Simulation summary

Q: What does HSE06 give for Sc on In's site in InAlP2 (space group P-4m2)?
A: The only stable charge is 0.00 e.

Task: estimate the HSE06 result for Cd on the Ge site in alpha-quartz germanium oxide (space group P3<sub>1</sub>21, #152) (remark: the host's gap may be too narrow).
Answer: transition level above valence band (+2/+1) 1.86 eV, transition level below conduction band (+2/+1) 3.72 eV, transition level above valence band (+1/0) 2.28 eV, transition level below conduction band (+1/0) 3.31 eV, transition level above valence band (0/-1) 2.63 eV and transition level below conduction band (0/-1) 2.95 eV

Q: What does PBE0-D3(BJ)//ωB97X-D3(BJ) give for the gas-phase dissociation Rh(iPr-amd)(C2H4) → Rh(iPr-amd) + C2H4 (iPr-amd: N,N'-diisopropylacetamidinato) (remark: not checked against measurements; a ground state's spin is unsure)?
A: The bond dissociation energy at 0 K is 2.01 eV.

Q: What does HSE06 give for Zr on the Al site complexed with F on the O site in α-aluminium oxide (charge -1, spin 1/2, about C1 symmetry, nucleus: Al with 1 F at 1.73 Å and 5 O at 1.88 to 1.98 Å, 3.1 Å from the atom with the most spin) (remark: the isotropic part lacks core polarization)?
A: The isotropic ²⁷Al hyperfine coupling a is 13.8 MHz and the axial ²⁷Al hyperfine coupling b (A∥ = a + 2b) is 3.04 MHz.

Q: What does r2SCAN give for PtSi (space group Pnma) (MnP-type structure, axes b < a < c, in tension along [010], other stresses relaxed) (remark: in r2SCAN the structure is unstable, or nearly so, even before it's strained)?
A: The transverse strain (perpendicular to the load and to [100], at 1% tensile strain) is -0.4 %, the transverse strain (perpendicular to the load and to [100], at 2.5% tensile strain) is -1.0 %, the transverse strain (perpendicular to the load and to [100], at 5% tensile strain) is -2.0 %, the transverse strain (perpendicular to the load and to [100], at 7.5% tensile strain) is -3.0 %, the transverse strain (perpendicular to the load and to [100], at 10% tensile strain) is -4.2 % and the transverse strain (perpendicular to the load and to [100], at 12.5% tensile strain) is -5.4 %.

Q: What does harmonic transition-state theory on r2SCAN+rVV10//rev-vdW-DF2 give for the elementary step Si<sub>2</sub>H<sub>6</sub>* → SiH<sub>3</sub>SiH<sub>2</sub>* + H* on the Si-terminated (110) surface of Mo<sub>3</sub>Si at a preadsorbed Si coverage of 8.9 nm⁻² (cell cross-section 1.35 nm^2) (remark: the same calculation in rev-vdW-DF2 missed its lab check on clean surfaces' barriers)?
A: The log10 of the forward rate constant in s⁻¹ (200 °C) is 7.9, the log10 of the forward rate constant in s⁻¹ (300 °C) is 8.5, the log10 of the forward rate constant in s⁻¹ (400 °C) is 9.0, the log10 of the backward rate constant in s⁻¹ (300 °C, per site at unit coverages) is -1.2 and the log10 of the reaction probability per collision from the gas (300 °C) is -2.9.

Q: What does HISS give for Cl_i defect in amorphous In-Zn oxide, cation ratio In:Zn = 2:1 (per-site values, averaged) (remark: a learned potential made the glass; not checked against measurements; a lower hop is often missed; one hop doesn't show how mobile it is)?
A: The lowest single-hop barrier (charge -1, Cl moves to another place) is 1.32 eV.

Task: estimate the RPBE//r2SCAN+rVV10 result for the reaction 1/2 F2(g) → F(surface) on initially bare AlN(10-10), after adsorbing 6.5 F per nm² (0.93 nm² cell) (remark: not checked against measurements; a rebuilt layer, which a real surface needn't reach).
Answer: mean reaction energy (from 4.3 per nm² up to this coverage) -5.13 eV